Simulation summary

We ran PBEsol on Cd3MgS2Se2 [R3m, rhombohedral] and found that its C13 is 39.08 GPa, its C33 is 87.79 GPa, its C44 is 13.91 GPa, its Poisson's ratio νH in the Hill approximation is 0.366, its longitudinal sound velocity vl (polycrystalline) is 4.056 km s⁻¹ and its transverse sound velocity vt of the polycrystalline aggregate is 1.866 km s⁻¹.

When Ni2Co3Si5 [P4/mmm, tetragonal] is calculated with PBEsol, the formation energy is -0.47 eV/atom.